Relaxed structures from a DFT study of the aqueous cleavage of the Al-O bond of Al(OH)2(H2O)-OSi(OH)3 (a cluster model of a silicate of Al) by H2O2 (keeping its O-O bond); 3 further explicit waters

They can include metastable forms and fragments. Learned potentials proposed many of the starting structures.

An intermediate (1 Al, 15 H, 12 O and 1 Si atoms, singlet), relaxed in B3LYP-D4 in a continuum of water:
29
pbc="F F F"
O -2.709 0.856 -1.536
Si -1.337 1.688 -1.303
O -0.93 2.204 -2.8
O -1.428 2.917 -0.25
O -0.175 0.649 -0.686
Al 0.663 0.396 1.071
O 0.114 2.001 1.582
O 2.263 0.208 0.331
O -2.961 -1.135 0.223
O -0.379 -1.897 2.343
O -0.45 -1.065 1.159
O 0.188 -1.324 -2.26
O 2.775 -1.528 -1.623
O 1.362 -0.086 2.878
H 1.158 -1.512 -2.122
H -0.23 2.869 -2.883
H -0.883 2.732 0.581
H 0.125 2.255 2.513
H 3.364 -1.102 -2.263
H -2.032 -1.158 0.582
H -3.089 -1.991 -0.211
H -0.001 -2.724 1.995
H 2.984 0.096 0.965
H -0.28 -2.112 -1.945
H -2.886 0.104 -0.902
H 2.636 -0.853 -0.896
H 1.316 0.56 3.601
H -0.023 -0.171 -1.298
H 0.844 -0.879 3.155
